Simulation summary

trigonal Sb3Te2S [P-3m1]; r²SCAN+rVV10; calculated density 5.96 g/cm3; energy relative to the most stable decomposition products 10 meV atom⁻¹; E_coh per atom 2.90 eV atom⁻¹; Fermi-level density of states 0.00 per eV per atom
monoclinic Mg2SnGeN4 [Pc], temperature: 300; DFT (r2SCAN); c-axis lattice thermal conductivity at 300 K from the Boltzmann transport equation with r2SCAN 46.17 W/m-K